Simulation summary

PBEsol+DMFT run on Hf3TaRh2 (P4/mmm) finished: calculated band-gap energy = 0.00 eV
DFT (r2SCAN) run on RuRhCoAl3 (P3m1) finished: calculated band-gap energy = 0.00 eV
MS0 run on CaSn2O3 (Pnma, No. 62) finished: calculated band-gap energy = 1.68 eV
r2SCAN+D3(BJ)+SOC run on Ti3Pd3Ge2Si (P-62m, No. 189), (10-10) surface, d_slab = 22.6 Å finished: calculated band-gap energy = 0.00 eV
evGW@r2SCAN run on BiSbP2S2 (P1, No. 1) finished: calculated band-gap energy = 1.59 eV
hybrid DFT (HSE06) run on NiTe (R3m, No. 160), (11-20) surface, d_slab = 10.3 Å finished: calculated band-gap energy = 0.00 eV
hybrid DFT (HSE06) run on Mg6Pt5Ag, (001) thin film, ~14 Å slab cut parallel to {101} of the tetragonal parent structure, with Cd occupying the outermost Mg sites finished: calculated band-gap energy = 0.00 eV
DFT (r2SCAN) run on Co2Ni3Si10 (Immm) finished: calculated band-gap energy = 0.00 eV